DFT results

fragmentation of gaseous CH2ClBr⁺ to CHClBr⁺ and a neutral H atom
functional: ωB97M-V//ωB97X-D3(BJ)
remark: not checked against measurements
reaction energy for dissociation at 0 K: 1.76 eV

loss of NH3 from gas-phase InH(NH3)⁺ to form InH⁺
functional: ωB97M-V//ωB97X-D3(BJ)
remark: not checked against measurements
reaction energy for dissociation at 0 K: 1.46 eV

fragmentation of gaseous SeCl(NH2)⁺ to Se(NH2)⁺ and a neutral Cl atom
functional: ωB97M-V//ωB97X-D3(BJ)
remark: not checked against measurements; spin-contaminated
reaction energy for dissociation at 0 K: 2.38 eV

the gas-phase dissociation CdH2⁺ → CdH + H⁺
functional: ωB97M-V//ωB97X-D3(BJ)
remark: not checked against measurements
reaction energy for dissociation at 0 K: 6.36 eV

gas-phase dissociation CH3CCl3⁻ (in loosely held pieces) → CCl3CH2⁻ (as loosely held pieces) + H, parent molecule: 1,1,1-trichloroethane
functional: ωB97M-V//ωB97X-D3(BJ)
remark: not checked against measurements
reaction energy for dissociation at 0 K: 1.74 eV

gas-phase dissociation Sb(OEt)3⁺ (rearranged) → Sb(OEt)2⁺ + OEt
functional: ωB97M-V//ωB97X-D3(BJ)
remark: not checked against measurements; a structure keeps a stray imaginary mode
reaction energy for dissociation at 0 K: 1.63 eV

gas-phase dissociation SnH2(OMe2)⁻ (in loosely held pieces) → SnH(OMe2) + H⁻
functional: ωB97M-V//ωB97X-D3(BJ)
remark: not checked against measurements
reaction energy for dissociation at 0 K: 2.72 eV

gas-phase dissociation GeMe2Br⁺ → GeMeBr⁺ + CH3
functional: ωB97M-V//ωB97X-D3(BJ)
remark: not checked against measurements
reaction energy for dissociation at 0 K: 3.49 eV

the gas-phase dissociation MoCpH2⁻ → MoH2⁻ + Cp
functional: ωB97M-V//ωB97X-D3(BJ)
remark: not checked against measurements
reaction energy for dissociation at 0 K: 3.59 eV

gas-phase dissociation HfCl(OMe)2⁻ → Hf(OMe)2⁻ + Cl
functional: ωB97M-V//ωB97X-D3(BJ)
remark: not checked against measurements
reaction energy for dissociation at 0 K: 5.53 eV

loss of OH from gas-phase Ta(OH)3⁺ to form Ta(OH)2⁺
functional: ωB97M-V//ωB97X-D3(BJ)
remark: not checked against measurements; a ground state's spin is unsure
reaction energy for dissociation at 0 K: 5.97 eV

gas-phase fragmentation [CH2I2]⁺ (rearranged structure) → [CHI2]⁺ + H
functional: ωB97M-V//ωB97X-D3(BJ)
remark: not checked against measurements
reaction energy for dissociation at 0 K: 2.82 eV

gas-phase dissociation ZnEt(OMe)⁻ → Zn(OMe)⁻ + C2H5
functional: ωB97M-V//ωB97X-D3(BJ)
remark: not checked against measurements; the ion is at best metastable
reaction energy for dissociation at 0 K: 1.13 eV

gas-phase dissociation MoCpCl(CO)2⁻ → MoCp(CO)2⁻ + Cl
functional: ωB97M-V//ωB97X-D3(BJ)
remark: not checked against measurements
reaction energy for dissociation at 0 K: 4.62 eV

the gas-phase dissociation MgCpH⁺ → MgH⁺ + Cp
functional: ωB97M-V//ωB97X-D3(BJ)
remark: not checked against measurements
reaction energy for dissociation at 0 K: 2.06 eV

the gas-phase dissociation ScCl2(SMe)⁺ → ScCl2⁺ + SMe
functional: ωB97M-V//ωB97X-D3(BJ)
remark: not checked against measurements
reaction energy for dissociation at 0 K: 1.87 eV

SiH3⁻ loss from Bi(SiH3)2⁻ to form Bi(SiH3) in the gas phase
functional: ωB97M-V//ωB97X-D3(BJ)
remark: not checked against measurements
reaction energy for dissociation at 0 K: 2.50 eV

the gas-phase dissociation SnCl2(NMe2)⁻ → SnCl(NMe2) + Cl⁻
functional: ωB97M-V//ωB97X-D3(BJ)
remark: not checked against measurements
reaction energy for dissociation at 0 K: 1.76 eV

H⁻ formation from gas-phase SiHFBrI⁻ by neutral loss of SiFBrI
functional: ωB97M-V//ωB97X-D3(BJ)
remark: not checked against measurements
reaction energy for dissociation at 0 K: 3.98 eV

gas-phase dissociation Te(OH)(OiPr)⁺ → Te(OH) + OiPr⁺ (rearranged)
functional: ωB97M-V//ωB97X-D3(BJ)
remark: not checked against measurements
reaction energy for dissociation at 0 K: 0.04 eV

the gas-phase dissociation C2HF5⁻ (much stretched) → CHF2CF2⁻ + F, parent molecule: pentafluoroethane
functional: ωB97M-V//ωB97X-D3(BJ)
remark: not checked against measurements; the ion is at best metastable
reaction energy for dissociation at 0 K: 2.92 eV

gas-phase dissociation AlH3(py)⁺ → AlH3⁺ + pyridine, py: pyridine
functional: ωB97M-V//ωB97X-D3(BJ)
remark: not checked against measurements
reaction energy for dissociation at 0 K: 3.28 eV

Sb + NH2⁻ dissociation channel of gaseous Sb(NH2)⁻
functional: ωB97M-V//ωB97X-D3(BJ)
remark: not checked against measurements
reaction energy for dissociation at 0 K: 2.68 eV

the gas-phase dissociation La(NH2)2⁻ → La(NH2)⁻ + NH2
functional: ωB97M-V//ωB97X-D3(BJ)
remark: not checked against measurements
reaction energy for dissociation at 0 K: 4.07 eV

gas-phase dissociation Sn(O)Me⁻ → SnO + CH3⁻
functional: ωB97M-V//ωB97X-D3(BJ)
remark: not checked against measurements
reaction energy for dissociation at 0 K: 2.81 eV

loss of OH from gas-phase GeH2(OH)2⁺ to form GeH2(OH)⁺
functional: ωB97M-V//ωB97X-D3(BJ)
remark: not checked against measurements
reaction energy for dissociation at 0 K: 1.32 eV

the gas-phase dissociation CF3CF=CH2⁺ → CF3CCH2 + F⁺, parent molecule: 2,3,3,3-tetrafluoropropene
functional: ωB97M-V//ωB97X-D3(BJ)
remark: not checked against measurements
reaction energy for dissociation at 0 K: 12.12 eV

gas-phase dissociation SbCl2(OMe)⁺ → SbCl2⁺ + OCH3
functional: ωB97M-V//ωB97X-D3(BJ)
remark: not checked against measurements
reaction energy for dissociation at 0 K: 1.56 eV

the gas-phase dissociation CF2=CFCH=CH2⁺ → CH2CHCFCF + F⁺, parent molecule: 1,1,2-trifluoro-1,3-butadiene
functional: ωB97M-V//ωB97X-D3(BJ)
remark: not checked against measurements
reaction energy for dissociation at 0 K: 14.24 eV

the gas-phase dissociation GaHEt2⁻ → GaEt2 + H⁻
functional: ωB97M-V//ωB97X-D3(BJ)
remark: not checked against measurements; the ion is at best metastable
reaction energy for dissociation at 0 K: 2.63 eV

the gas-phase dissociation GeF3Cl⁻ → GeF3 + Cl⁻
functional: ωB97M-V//ωB97X-D3(BJ)
remark: not checked against measurements
reaction energy for dissociation at 0 K: 2.10 eV

gas-phase fragmentation of YCl3(AsH3)⁺ to Cl⁺ and neutral YCl2(AsH3)
functional: ωB97M-V//ωB97X-D3(BJ)
remark: not checked against measurements
reaction energy for dissociation at 0 K: 9.09 eV